Computed values

Mo(NMe2)4 adsorbed on α-cristobalite SiO2(101) with 2.4 OSiMe3 and 2.4 OH per nm², non-dissociative adsorption, θ = 0.61 nm⁻² by rev-vdW-DF2//r2SCAN+rVV10 (remark: not checked against measurements; one of several forms of this termination) => adsorption energy, negative when adsorption is favourable -0.55 eV